DFT results

As measured, Sr2SnO4 (I4/mmm) has a = 4.037, c = 12.53 Å (K2MgF4 type). According to PBEsol, Ruddlesden-Popper Sr2SnO4 (space group I4/mmm) has a lattice parameter a of 4.063 Å, a c-axis length of 12.55 Å, a theoretical density of 5.734 g/cm³ and a mean NN distance of 2.141 Å.